compound, space group, system, theory, remark, result
Ba2AuCu, "R3m, No. 160", -, optB88-vdW, -, minimum optical phonon frequency ω_min at the Γ point (imaginary modes negative) 53.59 cm-1
MgPtPd2, "P4/mmm, No. 123", +2% equibiaxial strain in (001), PBEsol, -, calculated E_gap 0.00 eV
Ba2Mn2FeCoP4, "C222, No. 21", external pressure of 9 GPa, HLE17, -, mean density of states in a window of roughly ±0.2 eV centred on EF 0.633 states/eV per atom
K6Hg3O, C2/m, -, rev-vdW-DF2, -, mean density of states in a window of roughly ±0.2 eV centred on EF 0.522 states/eV per atom
InBAl2Sb4, "I-4, No. 82", -, PET-OMat-S (machine-learned potential), -, minimum optical phonon frequency ω_min at the Γ point (imaginary modes negative) 58.94 cm-1
Ba2ZnNAs, "P21/m, No. 11", -, PET-OMat-S (machine-learned potential), -, shear modulus (VRH average) 22.77 GPa; modulus of elasticity (Hill average) 57.85 GPa; VRH Poisson's ratio 0.270; vL (polycrystal) 3.703 km s⁻¹; aggregate shear-wave velocity VS 2.078 km s⁻¹; Debye temperature (elastic) 229.5 K
Ta2Al3, "P4/m, No. 83", -, PBEsol, -, e-ph resistivity at 300 K (I ∥ ab) 28.11 μΩ·cm; c-axis resistivity due to electron-phonon scattering at 300 K 22.64 μΩ·cm; electron-phonon interaction constant lambda 0.440; electron mean free path at 300 K 5.783 nm
AuMg2GaO4, "I-42m, No. 121", -, LDA, doubtful: it includes the strain energy of another functional's geometry, E_form -1.96 eV atom⁻¹
Li2BaSnO4, I-42m, -, PBEsol, -, bulk elastic modulus 74 GPa
Rb2ZnCl4 (rubidium zinc chloride), "I4/mmm, No. 139", in the Rb2CdCl4 lattice, B3LYP, -, calculated min. direct gap 5.231 eV
SmNi2P2, "Fmmm, No. 69", -, PBEsol, -, magnetic moment per atom 0.00 μB/atom
2H-molybdenum(IV) telluride, "P63/mmc, No. 194", -, PBEsol on HSE06 bands with spin–orbit coupling, -, "out-of-plane (c-axis) hole mobility at 300 K 50.42 cm2/V·s; μh along the stress axis at 300 K 115.9 cm2/V·s; mean transverse hole mobility μh (⊥ loading axis, T = 300 K) 83.16 cm2/V·s"
AgZn2AlO4, I-42m, -, r²SCAN, -, lattice parameter along the a axis 4.817 angstrom; lattice parameter c 8.354 angstrom; crystallographic density Dx 5.648 g/cm3; mean NN distance 1.891 angstrom
ReGe, P213, -, r²SCAN+SOC, -, atomic volume 14.7 Å3/atom
Mg4Pd6SbAs, "C2/m, No. 12", -, PBEsol, -, calculated E_gap 0.00 eV
Cs2SnBr2Cl2I2, "Fmmm, No. 69", -, LDA, doubtful, hole effective mass mh* harmonically averaged over directions 0.767 m₀